Computed values

compound  space group  theory  result  experiment
6R-PbI2  R-3m  r2SCAN+rVV10  area-normalized exfoliation energy 11.0 meV/Å^2  -
MoGeSi  I4mm  r2SCAN+rVV10  computed Eg 0.00 eV  -
Cs2NaGaP2  Ibam  vdW-DF3-opt2  volume 28.6 A^3/atom  -
ZrNa₂Se₃  C2/m  r2SCAN+rVV10  calculated density 4.40 g/cm^3; E_hull (compound itself excluded from the hull) -81 meV atom⁻¹; cohesive energy (E_coh) 4.27 eV per atom  -
Sr2LuTaO6  P21/c  DFT-r2SCAN  E_f -3.48 eV per atom  -
SnNb₄HfC₄  R3m  PBEsol, at 300 K with vibrations  vibrationally corrected PBEsol equilibrium volume at 300 K 13.13 A^3/atom  -
Pt₃Ni₃NbSc  P6₃/mmc  DFT-r2SCAN  volume 14.1 A^3/atom  -
BaTaNbO6  Pmc21  DFT-r2SCAN  maximum electromechanical coupling coefficient k_t² 24.9 %; maximum longitudinal piezoelectric coefficient d33 46.8 pC/N; piezoelectric coefficient e33 along the direction of its maximum 8.64 C/m²; maximum effective transverse piezoelectric coefficient e31,f 4.47 C/m²; maximum piezoelectric voltage constant g33 36.7 mV m/N; (e31,f²/ε)_max 40.0 GPa  -
LaPbLiCl₆  P3  r2SCAN+rVV10  εs 21.0  -
SrAsBr  P4mm  r2SCAN+rVV10  E_f -1.68 eV per atom  -
LuTaCN  P4/nmm  DFT (LDA)  calculated density 13.73 g/cm^3; total density of states (TDOS) at EF 0.25 per eV per atom  -
hexagonal BaBr2  P-62m  r2SCAN+rVV10  calculated density 4.92 g/cm^3; E_hull (compound itself excluded from the hull) -843 meV atom⁻¹; cohesive energy (E_coh) 4.28 eV per atom  BaBr2 (Pnma): cohesive energy 275.8 kcal/mol; BaBr2 (orthorhombic, Pnma): density 4.781 g/cm³ (298 K)